formula & system & theory & remark & ¹¹⁵In nuclear quadrupole coupling constant (C_Q) [MHz] & electric field gradient asymmetry parameter \\
\hline
amorphous InGaZnO$_4$ with a low mass density of 5.53 g cm⁻³ & In atom (bonded to 6 O; 3.18 Å from the defect) at an O vacancy holding two H (charge 0; as two H on metals; the missing O was bonded to 2 In and 1 Zn; nearest metals In at 2.0 Å, Zn at 2.1 Å, In at 2.1 Å, Zn at 3.6 Å and Zn at 3.6 Å) & DFT (r2SCAN) & such values missed their lab check, which had only other elements; a learned potential made the glass & -161 & 0.60 \\